amorphous InGaZnO4 of low density (4.75 g/cm³), O atom (bonded to 1 In and 2 Zn at 1.87 to 2.06 Å), defect-free, quenched sample 4 by r²SCAN (remark: such values missed their lab check; a learned potential made the glass) → oxygen-17 quadrupolar coupling C_Q 5.26 MHz, asymmetry ηQ of the quadrupole coupling tensor 0.37